Computed values

Compound  Space group  Method  Plasma frequency [eV]  √⟨v_F²⟩ [×10⁵ m/s]  Bulk resistivity × electron mean free path [×10⁻¹⁶ Ω m²]  Minimum plasma energy ħω_p [eV]  max. plasma freq. [eV]  Electrical resistivity times electron mean free path (ρ·λ) for transport along the best axis [×10⁻¹⁶ Ω m²]
CrNb3Se6  P6322  DFT-r2SCAN  0.97  1.81  105  0.94  1.03  91.9